Relaxed structures from a DFT study of these cases:
- a Ga dangling bond (backed by three N) with Zn in place of the Ga near the interface of SiO2 on the polar faces of GaN
- a Ga dangling bond (backed by three N) near the interface of SiO2 on the polar faces of GaN

They can include metastable forms and reference structures, such as a clean host or a free molecule. Learned potentials proposed many of the starting structures, and made any amorphous part.

A periodic cell (Ga78H5N75O73Si33Zn), relaxed in r2SCAN:
265
Lattice="11.4786 0 0 -0.4415 11.4701 0 0.483 -0.349 25.1699" pbc="T T T"
N 2.302 8.864 0.438
N 8.458 7.219 0.511
N 4.594 11.129 0.607
N 9.38 4.199 0.702
N 6.247 4.896 0.746
N 3.221 5.748 0.722
N 0.117 6.496 0.72
N 5.409 8.027 0.692
N 1.889 0.477 0.847
N 10.71 9.579 0.828
N 7.721 10.369 0.843
N 10.314 1.203 0.907
N 7.197 1.941 0.897
N 1.009 3.485 0.852
N 4.108 2.739 0.966
Ga 4.071 9.364 1.223
Ga 8.013 5.448 1.27
Ga 1.879 7.078 1.27
Ga 10.253 7.751 1.258
Ga 7.197 8.564 1.329
Ga 1.029 10.105 1.321
Ga 6.759 0.129 1.388
Ga 3.719 0.899 1.353
Ga 8.977 2.447 1.439
Ga 2.762 4.012 1.443
Ga 11.121 4.756 1.367
Ga 4.997 6.217 1.377
Ga 0.564 1.719 1.501
Ga 5.879 3.201 1.527
Ga 9.454 10.904 1.496
N 10.251 7.79 3.248
N 4.091 9.332 3.224
N 6.753 0.135 3.347
N 3.679 0.906 3.333
N 11.147 4.739 3.324
N 8.059 5.511 3.259
N 4.986 6.27 3.318
N 1.899 7.062 3.253
N 7.19 8.551 3.281
N 1.023 10.085 3.283
N 0.584 1.693 3.421
N 8.952 2.453 3.39
N 5.869 3.206 3.44
N 2.767 3.994 3.375
N 9.418 10.861 3.419
Ga 0.122 6.539 3.911
Ga 8.507 7.275 3.94
Ga 5.414 8.064 3.927
Ga 2.348 8.83 3.937
Ga 10.743 9.556 3.949
Ga 1.913 0.392 3.967
Ga 10.289 1.185 4.027
Ga 7.192 1.915 4.013
Ga 4.085 2.694 4.006
Ga 1 3.489 4.001
Ga 9.375 4.255 3.966
Ga 6.316 5.012 3.986
Ga 3.215 5.787 3.957
Ga 7.636 10.329 3.974
Ga 4.545 11.095 3.962
N 1.898 0.394 5.92
N 7.179 1.927 5.949
N 1.001 3.474 5.932
N 9.374 4.257 5.917
N 6.309 5.014 5.933
N 3.231 5.777 5.905
N 0.134 6.536 5.886
N 8.508 7.288 5.903
N 5.43 8.06 5.899
N 2.354 8.839 5.901
N 10.75 9.571 5.902
N 7.638 10.334 5.93
N 4.55 11.103 5.926
N 10.289 1.176 5.973
N 4.081 2.705 5.956
Ga 8.943 2.465 6.544
Ga 11.151 4.744 6.534
Ga 1.912 7.051 6.527
Ga 10.273 7.804 6.537
Ga 9.417 10.832 6.549
Ga 6.76 0.14 6.572
Ga 3.655 0.904 6.56
Ga 0.598 1.684 6.571
Ga 5.863 3.228 6.561
Ga 2.754 4.006 6.561
Ga 8.059 5.52 6.599
Ga 4.989 6.283 6.58
Ga 7.192 8.558 6.577
Ga 4.119 9.323 6.574
Ga 1.018 10.095 6.576
N 6.774 0.148 8.528
N 3.649 0.908 8.511
N 0.612 1.679 8.528
N 8.929 2.464 8.472
N 5.854 3.236 8.508
N 2.726 4.016 8.501
N 11.148 4.725 8.476
N 4.999 6.279 8.546
N 1.94 7.058 8.466
N 10.265 7.813 8.489
N 7.203 8.564 8.544
N 4.141 9.327 8.546
N 9.437 10.823 8.499
N 8.044 5.517 8.564
N 1.02 10.108 8.552
Ga 10.274 1.184 9.024
Ga 0.152 6.531 9.005
Ga 7.174 1.956 9.14
Ga 4.059 2.734 9.068
Ga 9.384 4.228 9.143
Ga 2.351 8.832 9.149
Ga 4.557 11.143 9.131
Ga 1.913 0.409 9.236
Ga 0.982 3.471 9.19
Ga 6.278 4.99 9.249
Ga 3.235 5.764 9.198
Ga 8.52 7.292 9.207
Ga 5.465 8.035 9.217
Ga 10.751 9.557 9.206
Ga 7.68 10.349 9.176
N 10.239 1.196 10.903
N 4 2.761 10.949
N 0.169 6.522 10.873
N 7.138 1.964 11.089
N 9.371 4.208 11.082
N 3.274 5.721 11.135
N 2.4 8.901 11.103
N 7.747 10.373 11.126
N 4.559 11.173 11.108
N 0.907 3.443 11.207
N 8.515 7.278 11.19
N 5.49 8.056 11.24
N 10.793 9.506 11.239
N 1.932 0.429 11.301
N 6.242 4.958 11.26
Zn 1.928 7.051 11.498
Ga 4.157 9.369 11.503
Ga 11.118 4.851 11.624
Ga 6.812 0.171 11.714
Ga 3.76 1.054 11.742
Ga 0.441 1.595 11.703
Ga 8.929 2.425 11.682
Ga 5.729 3.126 11.724
Ga 10.351 7.625 11.668
Ga 9.542 10.919 11.687
Ga 2.724 3.989 11.807
Ga 8.037 5.453 11.777
Ga 7.276 8.622 11.893
Ga 1.088 10.059 11.924
Ga 4.931 6.263 11.967
O 10.729 6.023 13.114
O 10.947 0.319 13.201
O 4.883 2.024 13.201
H 2.707 3.86 13.328
O 8.921 1.976 13.443
O 6.188 11.27 13.446
O 8.239 5.304 13.561
O 7.408 8.913 13.691
O 1.368 9.717 13.679
O 4.832 6.309 13.799
Si 9.807 0.911 14.266
Si 9.655 5.567 14.26
Si 7.065 10.329 14.411
O 3.066 7.972 14.736
Si 4.957 2.391 14.805
O 8.482 11.103 14.758
O 6.064 3.598 14.865
Si 2.345 9.419 14.909
O 3.537 10.538 14.929
O 10.143 4.229 14.998
Si 3.904 6.622 15.081
O 3.51 2.878 15.338
O 2.787 5.437 15.272
O 9.644 6.817 15.29
O 10.552 1.652 15.495
O 5.397 1.141 15.719
O 0.974 3.44 15.7
O 6.087 10.198 15.714
Si 2.481 3.983 15.921
Si 10.881 3.172 15.963
O 7.351 5.85 16.004
Si 4.709 11.021 15.957
Si 6.767 4.318 16.142
O 1.564 9.457 16.312
Si 8.512 6.938 16.424
O 4.716 6.796 16.516
O 8.19 8.52 16.636
O 7.892 3.309 16.705
O 10.521 9.843 16.84
O 5.594 4.457 17.26
O 10.335 3.329 17.499
O 2.622 4.114 17.501
Si 0.506 9.543 17.505
Si 9.034 9.641 17.467
O 4.188 10.76 17.466
O 8.14 10.978 17.656
Si 5.24 5.944 17.827
O 9.093 6.458 17.856
Si 8.795 3.202 18.056
O 0.506 8.128 18.314
O 0.936 10.754 18.514
O 6.577 6.437 18.655
O 8.525 1.816 18.824
Si 2.743 4.849 18.914
O 4.048 5.818 18.905
Si 4.863 -0.22 18.995
Si 8.003 0.296 18.967
O 9.37 9.178 18.991
O 6.413 0.207 19.095
O 8.325 4.364 19.096
Si 8.107 5.974 19.051
O 1.446 5.767 19.216
O 4.002 1.131 19.262
Si 0.978 7.266 19.606
O 2.919 3.631 19.939
Si 1.2 -0.165 20.039
O 4.012 10.016 19.991
O 1.653 1.375 20.255
Si 3.135 2.072 20.269
O 2.255 8.015 20.252
Si 9.428 10.092 20.337
O 8.144 11.066 20.316
O 8.57 6.632 20.444
O 10.693 11.09 20.442
O 11.214 7.102 20.653
Si 2.861 9.352 20.937
O 1.67 10.441 21.049
Si 9.751 7.356 21.289
O 9.481 8.947 21.462
O 3.961 2.171 21.652
O 5.353 0.03 22.329
O 3.247 8.923 22.463
Si 4.837 1.47 22.796
O 9.645 6.748 22.812
O 5.731 8.963 23.41
O 4.919 4.471 23.509
O 11.061 4.601 23.54
O 1.122 7.653 23.509
O 6.052 2.239 23.558
O 9.785 2.234 23.616
O 8.364 4.415 23.633
O 2.327 5.045 23.566
O 1.125 1.195 23.728
O 6.972 6.567 23.659
O 7.792 -0.242 23.8
O 4.276 6.913 23.804
O 8.325 8.642 23.825
Si 2.293 8.705 23.778
Ga 5.605 10.703 23.782
O 9.917 10.657 23.822
O 3.705 1.038 23.945
Ga 0.764 5.905 23.929
Si 8.526 7.055 23.94
O 1.65 10.206 23.869
Si 9.793 3.774 24.046
Ga 6.604 4.004 23.965
Ga 10.86 0.899 24.103
Si 3.777 5.385 24.095
Si 5.734 7.563 24.092
Si 8.45 10.175 24.241
Si 2.317 0.285 24.256
H 7.652 1.558 25.041
H 1.503 3.085 24.998
H 11.138 9.35 24.981
H 4.665 2.414 25.12

A periodic cell (Ga78H5N75O73Si33Zn), relaxed in r2SCAN:
265
Lattice="11.4786 0 0 -0.4415 11.4701 0 0.483 -0.349 25.1699" pbc="T T T"
N 2.305 8.895 0.435
N 8.465 7.252 0.511
N 4.604 11.161 0.6
N 9.388 4.232 0.703
N 6.255 4.931 0.742
N 3.227 5.783 0.722
N 0.121 6.527 0.722
N 5.417 8.06 0.689
N 1.899 0.511 0.848
N 10.72 9.613 0.828
N 7.733 10.399 0.835
N 10.324 1.235 0.905
N 7.207 1.974 0.89
N 1.019 3.521 0.852
N 4.12 2.776 0.962
Ga 4.079 9.397 1.215
Ga 3.732 0.935 1.343
Ga 8.02 5.482 1.267
Ga 1.884 7.111 1.266
Ga 10.261 7.786 1.256
Ga 7.206 8.596 1.326
Ga 1.038 10.14 1.322
Ga 6.77 0.161 1.376
Ga 8.986 2.48 1.433
Ga 2.772 4.047 1.443
Ga 11.128 4.789 1.367
Ga 5.004 6.251 1.372
Ga 0.574 1.756 1.496
Ga 5.891 3.237 1.521
Ga 9.463 10.937 1.492
N 1.91 7.102 3.249
N 10.263 7.831 3.248
N 4.103 9.371 3.218
N 6.768 0.176 3.338
N 3.696 0.947 3.325
N 11.16 4.78 3.327
N 8.072 5.551 3.259
N 4.999 6.309 3.315
N 7.203 8.59 3.279
N 1.036 10.125 3.285
N 0.598 1.737 3.417
N 8.966 2.494 3.385
N 5.886 3.247 3.434
N 2.781 4.036 3.377
N 9.431 10.901 3.416
Ga 0.135 6.581 3.907
Ga 8.521 7.316 3.94
Ga 5.427 8.103 3.92
Ga 2.363 8.866 3.932
Ga 10.754 9.596 3.948
Ga 1.929 0.437 3.956
Ga 10.303 1.228 4.018
Ga 7.208 1.955 4.007
Ga 4.104 2.736 3.997
Ga 1.014 3.532 4.002
Ga 9.388 4.295 3.966
Ga 6.33 5.053 3.982
Ga 3.228 5.833 3.954
Ga 7.648 10.37 3.966
Ga 4.56 11.134 3.952
N 1.919 0.446 5.909
N 7.202 1.974 5.944
N 4.109 2.754 5.946
N 1.019 3.525 5.937
N 9.393 4.301 5.919
N 6.326 5.061 5.931
N 3.246 5.834 5.904
N 0.15 6.587 5.883
N 8.526 7.334 5.907
N 5.446 8.104 5.893
N 2.372 8.876 5.898
N 10.764 9.618 5.905
N 7.653 10.38 5.921
N 4.569 11.146 5.917
N 10.309 1.226 5.963
Ga 3.679 0.954 6.542
Ga 8.965 2.508 6.547
Ga 2.785 4.057 6.542
Ga 11.168 4.803 6.532
Ga 1.92 7.095 6.542
Ga 10.293 7.848 6.542
Ga 9.428 10.889 6.536
Ga 6.778 0.189 6.566
Ga 0.615 1.729 6.561
Ga 5.89 3.274 6.56
Ga 8.076 5.563 6.596
Ga 5.007 6.33 6.581
Ga 7.205 8.606 6.567
Ga 4.136 9.367 6.567
Ga 1.045 10.142 6.551
N 6.796 0.201 8.519
N 3.682 0.967 8.492
N 0.636 1.729 8.527
N 8.957 2.508 8.478
N 5.893 3.286 8.509
N 2.775 4.078 8.475
N 11.169 4.798 8.475
N 5.023 6.329 8.549
N 1.937 7.104 8.493
N 10.285 7.867 8.506
N 7.212 8.618 8.534
N 4.157 9.374 8.536
N 1.056 10.163 8.519
N 9.444 10.897 8.484
N 8.07 5.559 8.563
Ga 10.296 1.238 9.047
Ga 4.096 2.791 9.058
Ga 1.029 3.55 9.124
Ga 0.16 6.581 9.073
Ga 10.776 9.652 9.14
Ga 4.58 11.192 9.117
Ga 1.958 0.453 9.196
Ga 7.203 2 9.154
Ga 9.415 4.269 9.15
Ga 3.257 5.823 9.205
Ga 8.516 7.341 9.178
Ga 5.477 8.088 9.22
Ga 2.371 8.882 9.153
Ga 7.692 10.401 9.173
Ga 6.305 5.041 9.259
N 4.049 2.823 10.936
N 10.306 1.253 10.953
N 0.124 6.587 10.99
N 7.179 2.001 11.11
N 0.99 3.54 11.094
N 9.414 4.231 11.074
N 3.285 5.797 11.138
N 2.413 8.956 11.099
N 10.823 9.634 11.13
N 7.757 10.422 11.115
N 4.577 11.227 11.076
N 8.513 7.341 11.177
N 5.495 8.107 11.243
N 1.98 0.481 11.293
N 6.288 5.017 11.277
Ga 0.561 1.733 11.489
Ga 10.318 7.839 11.461
Ga 4.171 9.433 11.508
Zn 1.923 7.111 11.563
Ga 6.823 0.209 11.732
Ga 3.807 1.115 11.736
Ga 8.968 2.464 11.741
Ga 5.773 3.176 11.727
Ga 11.158 4.845 11.682
Ga 9.534 10.966 11.713
Ga 2.77 4.054 11.789
Ga 8.105 5.494 11.783
Ga 7.269 8.68 11.899
Ga 1.092 10.115 11.915
Ga 4.951 6.312 11.977
O 4.899 2.02 13.181
O 10.731 -0.009 13.325
H 2.711 3.865 13.298
O 11.143 5.414 13.404
O 6.078 11.155 13.412
O 8.915 1.902 13.466
O 8.451 5.274 13.52
O 1.302 9.595 13.636
O 7.42 8.906 13.698
O 4.815 6.279 13.805
Si 9.717 0.787 14.333
Si 9.836 5.354 14.337
Si 6.959 10.277 14.444
Si 4.938 2.349 14.799
O 3.043 7.924 14.758
O 6.088 3.512 14.884
Si 2.27 9.349 14.89
O 3.413 10.517 14.903
O 8.253 11.142 14.936
Si 3.883 6.568 15.095
O 3.475 2.838 15.288
O 9.933 4.066 15.29
O 2.761 5.383 15.278
O 9.768 6.686 15.288
O 10.567 1.508 15.511
O 5.337 1.069 15.69
O 5.927 10.073 15.694
O 0.918 3.383 15.755
Si 2.441 3.924 15.912
Si 4.592 10.962 15.942
O 7.428 5.711 15.987
Si 10.845 3.007 16.072
Si 6.803 4.204 16.177
O 1.481 9.388 16.286
Si 8.598 6.804 16.392
O 4.715 6.721 16.52
O 8.218 8.382 16.594
O 7.848 3.146 16.8
O 10.463 9.814 16.864
O 5.602 4.386 17.256
O 2.658 4.026 17.487
Si 0.456 9.514 17.503
Si 8.977 9.537 17.462
O 4.069 10.729 17.453
O 10.328 3.068 17.629
O 8.039 10.84 17.688
Si 5.249 5.866 17.827
O 9.128 6.342 17.855
Si 8.768 3.048 18.14
O 0.476 8.121 18.348
O 0.915 10.741 18.483
O 6.597 6.349 18.645
O 8.448 1.683 18.927
Si 2.731 4.789 18.889
O 4.057 5.731 18.91
Si 4.768 -0.259 18.98
Si 7.918 0.164 19.003
Si 8.127 5.879 19.047
O 9.311 9.06 18.984
O 6.327 0.106 19.099
O 8.334 4.266 19.135
O 1.434 5.727 19.123
O 3.946 1.116 19.246
Si 0.967 7.202 19.59
O 2.82 3.585 19.942
Si 1.131 -0.226 20.019
O 3.9 9.997 19.986
O 1.626 1.29 20.31
Si 3.084 2.034 20.276
O 2.256 7.908 20.265
Si 9.381 9.999 20.312
O 8.047 10.903 20.343
O 8.582 6.553 20.442
O 10.601 11.061 20.351
O 11.224 6.994 20.656
Si 2.783 9.286 20.93
O 1.523 10.297 21.027
Si 9.764 7.282 21.279
O 9.527 8.878 21.45
O 3.946 2.168 21.637
O 5.348 0.047 22.324
O 3.217 8.917 22.457
Si 4.837 1.491 22.784
O 9.647 6.727 22.823
O 5.736 8.989 23.403
O 6.056 2.263 23.536
O 4.913 4.485 23.517
O 11.076 4.608 23.545
O 1.09 7.694 23.533
O 9.784 2.254 23.625
O 8.366 4.429 23.634
O 2.328 5.09 23.564
O 1.134 1.232 23.732
O 6.981 6.593 23.661
O 7.802 -0.216 23.796
O 4.29 6.936 23.803
Si 2.276 8.733 23.782
O 8.344 8.668 23.81
Ga 5.615 10.73 23.771
O 9.93 10.684 23.815
O 3.715 1.073 23.95
Ga 0.757 5.935 23.927
Si 8.535 7.082 23.939
O 1.661 10.245 23.866
Si 9.798 3.796 24.047
Ga 6.606 4.026 23.956
Ga 10.871 0.925 24.099
Si 3.78 5.415 24.094
Si 5.744 7.591 24.088
Si 8.463 10.201 24.232
Si 2.326 0.321 24.258
H 7.666 1.594 25.033
H 1.512 3.125 24.998
H 11.148 9.381 24.98
H 4.673 2.453 25.116

A periodic cell (Ga78H5N75O73Si33Zn, charge +1, net moment 1 μB), relaxed in r2SCAN:
265
Lattice="11.4786 0 0 -0.4415 11.4701 0 0.483 -0.349 25.1699" pbc="T T T"
N 2.304 8.862 0.435
N 8.459 7.218 0.51
N 4.596 11.128 0.607
N 9.382 4.198 0.702
N 6.249 4.897 0.746
N 3.224 5.747 0.721
N 0.119 6.495 0.717
N 5.41 8.025 0.69
N 1.891 0.475 0.845
N 10.711 9.577 0.828
N 7.723 10.368 0.845
N 10.316 1.202 0.906
N 7.198 1.941 0.897
N 1.011 3.483 0.852
N 4.109 2.736 0.962
Ga 4.072 9.361 1.217
Ga 3.72 0.897 1.348
Ga 8.016 5.448 1.266
Ga 1.88 7.077 1.263
Ga 10.254 7.749 1.252
Ga 7.199 8.563 1.323
Ga 1.031 10.103 1.315
Ga 6.762 0.128 1.385
Ga 8.98 2.446 1.434
Ga 2.763 4.011 1.438
Ga 11.123 4.755 1.361
Ga 4.998 6.218 1.373
Ga 0.565 1.717 1.497
Ga 5.88 3.201 1.522
Ga 9.457 10.903 1.493
N 10.254 7.789 3.248
N 4.093 9.332 3.223
N 6.755 0.134 3.347
N 3.681 0.905 3.332
N 11.149 4.738 3.324
N 8.06 5.51 3.259
N 4.988 6.269 3.317
N 1.9 7.061 3.252
N 7.192 8.549 3.28
N 1.025 10.084 3.282
N 0.586 1.691 3.42
N 8.954 2.451 3.39
N 5.87 3.205 3.438
N 2.769 3.992 3.374
N 9.421 10.859 3.42
Ga 3.217 5.786 3.949
Ga 0.124 6.537 3.904
Ga 8.509 7.274 3.935
Ga 5.417 8.064 3.92
Ga 2.351 8.829 3.93
Ga 10.746 9.553 3.944
Ga 1.915 0.39 3.962
Ga 10.291 1.183 4.022
Ga 7.194 1.914 4.007
Ga 4.086 2.693 4
Ga 1.001 3.487 3.995
Ga 9.377 4.254 3.961
Ga 6.318 5.011 3.979
Ga 7.639 10.328 3.969
Ga 4.547 11.094 3.957
N 1.9 0.393 5.92
N 7.179 1.928 5.947
N 1.001 3.473 5.93
N 9.375 4.256 5.916
N 6.309 5.014 5.932
N 3.232 5.777 5.904
N 0.135 6.535 5.886
N 8.51 7.288 5.904
N 5.432 8.061 5.898
N 2.356 8.839 5.901
N 10.753 9.569 5.903
N 7.64 10.333 5.929
N 4.551 11.104 5.925
N 10.291 1.175 5.973
N 4.082 2.706 5.955
Ga 8.944 2.464 6.538
Ga 11.151 4.742 6.527
Ga 1.912 7.053 6.517
Ga 10.275 7.803 6.533
Ga 9.418 10.831 6.545
Ga 6.762 0.14 6.567
Ga 3.656 0.904 6.555
Ga 0.599 1.683 6.565
Ga 5.863 3.227 6.555
Ga 2.754 4.005 6.553
Ga 8.059 5.52 6.592
Ga 4.99 6.285 6.571
Ga 7.193 8.558 6.571
Ga 4.122 9.325 6.568
Ga 1.02 10.095 6.572
N 6.778 0.147 8.526
N 3.65 0.909 8.51
N 0.614 1.676 8.527
N 8.929 2.462 8.469
N 5.853 3.236 8.506
N 2.723 4.016 8.499
N 11.148 4.721 8.475
N 5 6.28 8.544
N 1.942 7.061 8.464
N 10.27 7.808 8.493
N 7.207 8.563 8.543
N 4.146 9.328 8.544
N 9.443 10.818 8.498
N 8.044 5.516 8.562
N 1.023 10.106 8.556
Ga 10.276 1.18 9.02
Ga 0.157 6.523 8.999
Ga 7.174 1.955 9.135
Ga 4.06 2.733 9.064
Ga 9.383 4.224 9.136
Ga 2.361 8.835 9.143
Ga 4.56 11.146 9.127
Ga 1.916 0.41 9.236
Ga 0.981 3.465 9.189
Ga 6.278 4.988 9.242
Ga 3.235 5.764 9.181
Ga 8.522 7.29 9.205
Ga 5.469 8.037 9.214
Ga 10.755 9.553 9.21
Ga 7.683 10.348 9.173
N 10.237 1.194 10.898
N 3.993 2.772 10.947
N 0.185 6.512 10.872
N 7.133 1.969 11.086
N 9.365 4.208 11.078
N 3.268 5.728 11.124
N 2.415 8.897 11.105
N 7.749 10.373 11.124
N 4.558 11.184 11.103
N 0.9 3.438 11.21
N 8.522 7.275 11.184
N 5.493 8.06 11.239
N 10.798 9.496 11.245
N 1.934 0.428 11.302
N 6.229 4.961 11.255
Zn 1.919 7.072 11.498
Ga 4.17 9.385 11.514
Ga 11.107 4.846 11.629
Ga 6.813 0.176 11.716
Ga 0.43 1.585 11.72
Ga 8.925 2.423 11.681
Ga 5.723 3.128 11.733
Ga 10.354 7.617 11.695
Ga 9.54 10.918 11.689
Ga 3.758 1.061 11.752
Ga 2.711 3.989 11.813
Ga 8.028 5.459 11.776
Ga 7.282 8.625 11.896
Ga 1.086 10.063 11.935
Ga 4.933 6.281 11.979
O 10.705 6.052 13.098
O 10.955 0.332 13.194
O 4.879 2.024 13.196
H 2.71 3.889 13.332
O 8.913 1.967 13.435
O 6.181 11.246 13.438
O 8.231 5.305 13.555
O 7.413 8.902 13.691
O 1.364 9.707 13.679
O 4.829 6.312 13.798
Si 9.806 0.913 14.265
Si 9.645 5.575 14.26
Si 7.066 10.319 14.412
O 3.056 7.965 14.726
O 8.487 11.095 14.738
Si 4.953 2.391 14.808
O 6.057 3.601 14.858
Si 2.344 9.415 14.914
O 3.54 10.53 14.919
O 10.159 4.229 14.962
Si 3.899 6.621 15.086
O 3.504 2.874 15.331
O 2.788 5.43 15.265
O 9.64 6.818 15.291
O 10.546 1.657 15.489
O 5.399 1.136 15.707
O 0.974 3.439 15.695
O 6.088 10.195 15.712
Si 2.48 3.981 15.925
Si 10.88 3.179 15.954
O 7.347 5.853 15.995
Si 4.707 11.017 15.955
Si 6.761 4.322 16.139
O 1.563 9.46 16.312
Si 8.505 6.941 16.426
O 4.711 6.799 16.515
O 8.186 8.523 16.629
O 7.889 3.313 16.692
O 10.518 9.841 16.834
O 5.587 4.462 17.253
O 10.328 3.346 17.483
O 2.622 4.117 17.502
Si 0.501 9.541 17.505
Si 9.033 9.641 17.465
O 4.182 10.76 17.46
O 8.138 10.979 17.646
Si 5.235 5.947 17.829
O 9.088 6.46 17.856
Si 8.789 3.206 18.047
O 0.503 8.125 18.307
O 0.93 10.751 18.515
O 6.573 6.44 18.651
O 8.527 1.818 18.809
Si 2.738 4.853 18.916
O 4.043 5.822 18.906
Si 4.86 -0.215 18.989
Si 8.001 0.3 18.957
O 9.367 9.179 18.988
O 6.41 0.215 19.081
O 8.315 4.364 19.089
Si 8.102 5.974 19.051
O 1.441 5.769 19.218
O 3.996 1.135 19.253
Si 0.973 7.269 19.604
O 2.916 3.634 19.94
Si 1.192 -0.163 20.037
O 4.012 10.025 19.992
O 1.642 1.379 20.245
Si 3.123 2.073 20.258
O 2.249 8.021 20.251
Si 9.42 10.093 20.335
O 8.138 11.07 20.308
O 8.566 6.628 20.446
O 10.688 11.087 20.447
O 11.21 7.111 20.652
Si 2.857 9.358 20.932
O 1.671 10.451 21.051
Si 9.746 7.359 21.286
O 9.464 8.948 21.461
O 3.944 2.161 21.648
O 5.386 0.043 22.322
O 3.247 8.935 22.462
Si 4.829 1.473 22.786
O 9.648 6.751 22.812
O 5.726 8.963 23.409
O 4.921 4.465 23.507
O 11.066 4.593 23.539
O 1.126 7.647 23.504
O 9.779 2.229 23.624
O 6.039 2.25 23.551
O 8.37 4.418 23.63
O 2.328 5.035 23.567
O 1.129 1.197 23.73
O 6.972 6.561 23.658
O 7.792 -0.239 23.807
O 4.28 6.906 23.797
O 8.315 8.641 23.83
Si 2.291 8.704 23.771
Ga 5.607 10.701 23.787
O 9.919 10.654 23.824
O 3.714 1.011 23.937
Ga 0.764 5.9 23.921
Si 8.528 7.055 23.937
O 1.637 10.199 23.873
Si 9.797 3.77 24.044
Ga 6.613 4.023 23.961
Ga 10.863 0.896 24.097
Si 3.776 5.381 24.093
Si 5.735 7.561 24.087
Si 8.451 10.175 24.241
Si 2.314 0.278 24.253
H 7.66 1.557 25.041
H 1.504 3.083 24.997
H 11.139 9.349 24.981
H 4.668 2.413 25.116
